Simulation summary

Calculations on O-site Se (Se_O) in cubic In2O3 (spin state with total moment 0 μB for defect charge +6 and 1 μB for defect charge +5) with HSE06 hybrid DFT (remark: it has rearranged away from the named sites; one charge is never the lowest (negative U); an unsure charge correction; from an extrapolated curve; such values missed their lab check) yield a Franck–Condon shift d_FC in charge state +5, from the geometry of charge state +6 of 1.99 eV.
With r2SCAN meta-GGA, we obtain for the Zr-vacancy pair (Zr_Ga–V_O) in beta-Ga2O3 (6 O around the Ga site (mean 2.00 Å) and 3 Ga around the O site (mean 1.87 Å), M = 1 μ_B for charge +2, 0 μ_B for charge +1, charge +2 in its metastable form) (remark: one charge is never the lowest (negative U); the pair isn't bound at some charges; the host also self-traps holes; such energies were too low in their lab check) an E_abs for hole photoemission to the valence band from q = +2 (vertical) of 2.03 eV.
Calculations on SiH2Cl2 adsorbed on AlN(10-10) carrying a single OH on every top-layer Al and a single H on every top-layer N (adsorbed as the whole molecule, 1.08 per square nanometre) with rev-vdW-DF2//r2SCAN+rVV10 (remark: not checked against measurements; the surface is metastable, as it has a lower form) yield an adsorption energy (negative if bound) of -0.47 eV.
With r2SCAN molecular dynamics, we obtain for the N PKA in Si2N2O (sinoite phase, lattice parameters c < b < a, knock-on atom bound to 3 Si, supercell of 200 atoms at 0 K, launched with 29.7 eV in the [0.71 -0.33 1] direction, 32° from head-on toward a bonded neighbour, Si atom 1.4 Å ahead and 0.9 Å off the launch line, single run) a PKA kinetic energy at t = 2.78 fs of 22.92 eV, a PKA kinetic energy at t = 3.93 fs of 17.46 eV, a PKA kinetic energy at t = 5.16 fs of 14.22 eV, a PKA kinetic energy at t = 8.13 fs of 14.35 eV, a PKA kinetic energy at t = 12.14 fs of 11.85 eV and a PKA kinetic energy at t = 17.37 fs of 9.70 eV.
With r2SCAN meta-GGA, we obtain for Ru in Fm-3m (under [210] uniaxial tensile stress) (remark: past the first instability in r2SCAN) a strain energy at 20% tensile strain of 456.3 meV per atom.
With DD-PBE0 on HSE06 geometries, we obtain for Ti-site Cr (Cr_Ti) in anatase TiO2 in I41/amd (charge 0, spin 1, about C2v symmetry, nucleus: Ti with 6 O at 1.94 to 1.98 Å, 3.75 Å from the atom with the most spin, mean of 2 alike) (remark: hardly checked against measurements for such a metal) a ⁴⁷Ti isotropic hyperfine coupling constant of 0.73 MHz and an axial component of the ⁴⁷Ti hyperfine tensor, (A∥ − a_iso)/2 of -0.08 MHz.
With ωB97X-D3(BJ), we obtain for the gas-phase adduct of BBr3 with (CH3)3CNH2 preceding protonolysis to BBr2NHC(CH3)3 and HBr (spin singlet) a separation of the hydrogen and bromine atoms between which the reaction forms a bond of 2.67 Å and a bond order (Mayer) of the H–Br bond formed on going from reactants to products of 0.02.
With optB88-vdW//rev-vdW-DF2, we obtain for the reaction 3 Ni(s) + SiH4(g) → Ni3Si(s) + 2 H2(g) (remark: not checked against measurements) a reaction energy without zero-point or thermal corrections of -1.74 eV, a Δ_rG at 200 °C, p_i = 1 bar for every gas of -2.27 eV, a Δ_rG at 300 °C, p_i = 1 bar for every gas of -2.37 eV and a Δ_rG at 400 °C, p_i = 1 bar for every gas of -2.48 eV.
With HSE06 on r2SCAN geometries, we obtain for an O atom (bonded to 1 In and 2 Ga; 2.40 Å from the defect) at an O vacancy with one H 4.3 Å away (charge +1; as H on metal; the missing O was bonded to 1 In and 2 Ga; the metals nearest to the vacant site are Ga at 1.9 Å, In at 2.0 Å, Ga at 2.3 Å, In at 2.9 Å and Ga at 3.5 Å) in amorphous indium-gallium oxide (1:2 In:Ga) (remark: such values missed their lab check; a learned potential made the glass) an oxygen-17 quadrupolar coupling C_Q of 4.89 MHz.
With RPBE, we obtain for ZnO in P63mc (wurtzite phase, tensile loading along [0001] at a fixed pressure of −2 GPa, remaining stresses relaxed, stress and strain measured from the hydrostatically loaded crystal) a tensile Cauchy stress σ at a strain of 1% of 1.43 GPa, a tensile Cauchy stress σ at a strain of 2.5% of 3.62 GPa, a tensile Cauchy stress σ at a strain of 5% of 7.42 GPa, a tensile Cauchy stress σ at a strain of 7.5% of 11.0 GPa, a tensile Cauchy stress σ at a strain of 10% of 13.9 GPa and a tensile Cauchy stress σ at a strain of 11.2% of 14.6 GPa.
Calculations on the aqueous conversion of [Bi(NO3)2(H2O)4]⁺ (distorted dodecahedral, singlet, ligand bound by 4 O) to [Bi(NO3)2(H2O)5]⁺ (dodecahedral, singlet, ligand bound by 3 O) (balanced by liquid water; ligand, in any protonation state: nitrate) with r2SCAN-D4/SMD//B3LYP-D4 with no outer waters (remark: not checked against measurements) yield a standard free energy change ΔG° at 25 °C of 4.1 kJ mol⁻¹.
Calculations on Ni-site Pd (Pd_Ni) in Ni3Si in Pm-3m (chemical potentials bounded by the elemental phases or spontaneous vacancy formation, competing compounds not considered) with optB86b-vdW on r2SCAN geometries (remark: not checked against measurements) yield a defect formation energy of dissolved Pd, Ni-rich chemical potentials, bulk Pd reference of 0.42 eV and a defect formation energy of dissolved Pd, Si-rich chemical potentials, bulk Pd reference of -0.18 eV.
With DLPNO-CCSD(T)/CBS//B3LYP-D4 plus ωB97M-V/SMD solvation, we obtain for the aqueous-phase water attack that cleaves the Si-C bond of a low-k carbon-doped oxide model (the Si(OH)3-CH3 cluster) (direct reaction in pure water with 4 more waters included explicitly, no intermediate adduct) (remark: this method missed its lab check; the change with temperature is unreliable) a log10(k_Eyring/s⁻¹) per bond at 80 °C in pure water of -21.2 and a log10(k_Eyring/s⁻¹) per bond at 160 °C in pure water of -16.8.
With HSE06 hybrid DFT, we obtain for Si-site Tc (Tc_Si) in beta-Si3N4 in P63/m (charge +2, spin 1/2, about Cs symmetry, nucleus: Si with 4 N at 1.70 to 1.81 Å, 3.09 Å from the atom with the most spin, mean of 2 alike) (remark: the isotropic part lacks core polarization) a ²⁹Si Fermi contact term of -19.4 MHz and an anisotropic ²⁹Si hyperfine constant b (A∥ = a + 2b) of -1.77 MHz.
With ωB97M-V//ωB97X-D3(BJ), we obtain for the gas-phase abstraction Cu(acac)2 + O → Cu(CH3C(O)CHC(CH2)O)(acac) + OH (acac: acetylacetonate) an Eckart κ for the highest-lying transition state (quartet path) at 100 °C of 4.6, an Eckart κ for the highest-lying transition state (quartet path) at 200 °C of 2.6, an Eckart κ for the highest-lying transition state (quartet path) at 300 °C of 2 and an Eckart κ for the highest-lying transition state (quartet path) at 400 °C of 1.6.
Calculations on the etch step (*Ge)(*GeH)2Ge(OH) + H2O(g) + H2O(g) → (*Ge)(*GeH)Ge(OH)2 + *GeH2 + H2O(g) (H2O breaking the Ge-Ge chain bond, with a second H2O as the proton's relay) on Ge(110), with one H on each top Ge atom (1.36 nm² cell) with rev-vdW-DF2//r2SCAN+rVV10 (remark: not checked against measurements) yield an E(slab with both reactants co-adsorbed) − E(slab) − ΣE(isolated molecules) of -0.82 eV, an overall reaction energy (isolated reactants to isolated products) of 0.94 eV, an energy of reaction from infinitely separated reactants to surface-bound products prior to desorption of 0.66 eV and an E_des of the gaseous product of 0.28 eV.